{"formula": "AlN (aluminium nitride)", "case": "palladium incorporated on the aluminum sublattice (Pd_Al), charge -2, spin 1/2, about Cs symmetry, nucleus: N with 3 Al at 1.79 to 1.82 Å and 1 Pd at 2.20 Å, 2.2 Å from the atom with the most spin, mean of 2 alike", "xc": "PBEsol on HSE06 geometries", "isotropic ¹⁴N hyperfine coupling a [MHz]": 2.80, "axial ¹⁴N hyperfine coupling b (A∥ = a + 2b) [MHz]": 3.22, "quadrupole coupling eQVzz/h of ¹⁴N [MHz]": 1.16, "net spin on the atom (in its Voronoi cell) [electrons]": 0.065}